{"formula": "initially bare Cu(111), then modified (added H: 1.5 per nm²)", "case": "recoil ejection of Cu from the surface, kick along the outward normal to the Cu atom, which has 9 Cu-Cu and 1 Cu-H bonds to the surface and lies 0.96 Å below the highest atom, 0.66 nm² cell at 0 K", "xc": "r2SCAN+rVV10 on r2SCAN geometries", "remark": "the same calculation in r2SCAN missed its lab check on differences between elements' cohesive energies", "ΔE for removal of neutral Cu to infinity (all atoms frozen) [eV]": 5.09}
{"formula": "monoclinic Ga₂O₃", "case": "magnesium on the gallium site adjacent to zinc on the gallium site, charge 0, spin 1, on the Ga site with 4 O at a mean 1.84 Å and the Ga site with 6 O at a mean 2.00 Å, about C1 symmetry, nucleus: Mg with 6 O at 2.01 to 2.13 Å, part of the defect, 2.07 Å from the atom with the most spin", "xc": "DD-PBE0 on HSE06 geometries", "remark": "the ground state is unsure; the isotropic part lacks core polarization", "isotropic part of the ²⁵Mg hyperfine tensor [MHz]": 1.09, "anisotropic ²⁵Mg hyperfine coupling constant b (A∥ = a + 2b) [MHz]": -0.14}
{"formula": "the aqueous cleavage of the Si-Ge bond of SiH3-GeH3 (a cluster model of SiGe) by OH⁻ with N(CH3)4⁺", "case": "3 further explicit waters, etchant at 1 mol/L, its parts already together, associative path", "xc": "r2SCAN-D4/SMD//B3LYP-D4", "remark": "this method missed its lab check; the change with temperature is unreliable; ωB97M-V's barriers for Ge and SiGe are far above those from measured etch rates", "log₁₀(k_TST/s⁻¹) per bond (80 °C, [preassociated etchant] = 1 M)": 4.4}
{"formula": "HfSiO₄", "sg": "I4₁/amd, tetragonal", "case": "scandium on the hafnium site, charge 0, spin 1/2, about C1 symmetry, nucleus: O with 1 Si at 1.59 Å, 1 Hf at 2.16 Å and 1 Sc at 2.31 Å, 2.52 Å from the atom with the most spin", "xc": "PBEsol on HSE06 geometries", "remark": "a lower, rearranged state exists", "isotropic hyperfine interaction with the oxygen-17 nucleus [MHz]": -3.50, "anisotropic ¹⁷O hyperfine coupling constant b (A∥ = a + 2b) [MHz]": -10.1, "¹⁷O nuclear quadrupole coupling e²Qq/h [MHz]": 2.97, "site spin magnetisation (Voronoi-cell integration) [electrons]": 0.063}